Calculated properties

1. the gas-phase dissociation AlBr3(thf) → AlBr3 + THF, thf: tetrahydrofuran: PBE0-D3(BJ)//ωB97X-D3(BJ) (remark: not checked against measurements) ΔE_diss(0 K) 1.52 eV
2. a-SiO2 terminated by OH at an areal density of 4.1 nm⁻², band of the O-H stretch of hydrogen-bonded OH bonded to Mo and Si (one mode per cell) at the reacting site before the step O-H* + O-MoCl4* → (O)2MoCl3* + HCl (earlier: MoCl5 binds at O-H and loses Cl as HCl), cell area 1.5 nm²: rev-vdW-DF2 (remark: not checked against measurements; one small patch, and a learned potential made the glass) IR intensity per cell with the field normal to the surface 2.5 km/mol
3. disilicon dinitride oxide (Si2N2O) (Cmc2_1), Al atom occupying a Si lattice site, charge +1, spin 1, about C1 symmetry, nucleus: O with 2 Si at 1.61 to 1.64 Å, 2.71 Å from the atom with the most spin: DFT-HSE06 ¹⁷O HFC principal value A_ii (lowest in magnitude) 1.09 MHz, intermediate-magnitude principal value of the ¹⁷O hyperfine tensor 1.15 MHz, largest-magnitude principal value of the ¹⁷O hyperfine tensor -7.73 MHz, core correction A_1c to the ¹⁷O Fermi-contact hyperfine coupling 2.33 MHz
4. molybdenum (Mo) (Im-3m), Ti solute substituting for Mo at the edge dislocation with Burgers vector 1/2⟨111⟩, slip vector 1/2⟨111⟩ on (110), line sense along ⟨112⟩, one defect per 7.7 Å of dislocation length: DFT-PBEsol distance between Ti and its closest neighboring atom at the core 2.68 Å, Löwdin atomic charge of Ti at the dislocation core 0.34 e, distance of the lowest-energy site from the dislocation core centre 1.7 Å, percentage excess in Voronoi volume at its preferred site in the pristine core 15.5 %
5. gas-phase reaction Zn(C2H5)(acac) → Zn(C2H5) + acac, acac: acetylacetonate: ωB97M(2)//PBE0-D3(BJ) (remark: not checked against measurements) enthalpy of reaction at 298 K 412.3 kJ/mol
6. H_i in a-In2O3, structure 3, 180 atoms per cell, E_F = E_C, μ = ½E(H2): HISS (remark: a learned potential made the glass; not checked against measurements) formation energy at the most stable site in charge state +1 -1.41 eV, energy of formation at the most favourable site (charge -1, only the hydride included at -1) 0.98 eV
7. the gas-phase dissociation MoF3Cl2⁺ → MoF3Cl⁺ + Cl: ωB97M-V//ωB97X-D3(BJ) (remark: not checked against measurements) 0 K dissociation energy 1.98 eV
8. ionization of [Fe(C2H3N3)(H2O)5]²⁺ in water to H⁺ and the conjugate base [Fe(C2H2N3)(H2O)5]⁺, ligand, in any protonation state: 1,2,4-triazole: r2SCAN-D4/SMD//B3LYP-D4 with 12 explicit outer waters (remark: the same calculation in ωB97M-V/SMD missed its lab check; the method's mean absolute error on like measurements is 2.6 log units) acidity constant pK_a at 25 °C 6.8
9. SiH3N(CH3)2 adsorbed on the (111) face of NiSi terminated by both nickel and silicon and already bearing 2.6 silicon adatoms per square nanometer, surface cell area 1.16 nm²: r2SCAN+rVV10//rev-vdW-DF2 (remark: the same calculation in rev-vdW-DF2 missed its lab check on clean surfaces) chemisorption or physisorption energy (negative if bound) -1.01 eV
10. purple plague (gold dialuminide) (Fm-3m): DFT-HSE06 (remark: not checked against measurements) ρ₀λ figure of merit in the constant-mean-free-path approximation 10.1 ×10⁻¹⁶ Ω m²
11. the gas-phase dissociation AlCl(AsH3) → AlCl + AsH3: ωB97M-V//ωB97X-D3(BJ) (remark: not checked against measurements) ΔE_diss(0 K) 0.07 eV
12. tetragonal (P4mm) BaTiO3(001) sandwiched between short-circuited V(001) electrodes, 16 cation planes thick, ending in TiO2 below and BaO above, bcc V strained to fit the film, abrupt single-domain model, polarized away from the top interface: r2SCAN+rVV10 (remark: not checked against measurements; the electrode is strained by up to 5.9%; carriers spilled into the film in r2SCAN+rVV10, so barriers and fields reflect a pinned band edge, not the interface) film-center-to-bulk ratio of out-of-plane polarization 106 %